Q: What does PBEsol give for As substituting for Te (site 2 of 3) in a sheet of Bi2Te3 (1 in 18)?
A: The electron work function is 5.18 eV.

Task: estimate the PBE0 result for monoclinic FrLi2AgS2 [C2/m, monoclinic].
Answer: strong optical absorption onset E_onset at 10 μm⁻¹ 4.655 eV, reflectivity at 589 nm 8.644 %, RI at 589 nm 1.833, extinction coefficient κ (λ = 589 nm) 0.000, RI at 193 nm 1.966 and extinction coefficient κ (λ = 193 nm) 1.158

Q: What does r2SCAN give for orthorhombic Zr2Co2Sn [Cmmm, orthorhombic]?
A: The ΔE_f is -0.35 eV per atom.

Task: estimate the r2SCAN result for a neutral Rh vacancy defect (VRh) in tetragonal RuRhCo [I4mm, tetragonal] (27 atoms per supercell, pure elements as reference).
Answer: energy of formation 2.21 eV

Task: estimate the r²SCAN+D3(BJ)-ATM result for a neutral C vacancy defect (VC) (site 2 of 3) in monoclinic Sn2Si4C5Ge [P2, monoclinic] (48 atoms per supercell, pure elements as reference).
Answer: energy of formation 1.54 eV

Q: What does HSE06 give for Au substituting for Mg (next to 2 Ga, 8 Mg and 2 Zn) in Mg6ZnGa [Fmmm] (1 in 24)?
A: The mean density of states in a window of roughly ±0.4 eV centred on E_F is 0.349 states/eV per atom.

Task: estimate the r2SCAN result for monoclinic Au3Ag4 [C2/m, monoclinic].
Answer: shortest interatomic distance 2.720 Å

Q: What does r2SCAN give for a neutral Zn vacancy defect (VZn) in orthorhombic Ba4Au3Zn [Pmm2, orthorhombic] (simulation box of 32 atoms)?
A: The mean density of states in a window of roughly ±0.4 eV centred on E_F is 0.777 states/eV per atom.

Task: estimate the r2SCAN result for ZrCoZn [P31m].
Answer: unit-cell parameter a 6.861 Å and lattice constant c 3.348 Å

Q: What does HSE06 give for a (010)-oriented surface of monoclinic Hf6C5O [C2/m, monoclinic] (slab thickness = 14.6 Å)?
A: The theoretical band gap is 0.00 eV.

Q: What does PBEsol give for a neutral Ni vacancy defect (VNi) in cubic YNi4In [F-43m, cubic] (24 atoms per supercell, pure elements as reference)?
A: The energy of formation is 1.59 eV.

Q: What does SevenNet-l3i5 (machine-learned potential) give for a (100)-oriented surface of tetragonal V4Fe4Ir5 [I4/m, tetragonal] (slab thickness = 14.1 Å)?
A: The surface energy per unit area is 2.69 J m⁻².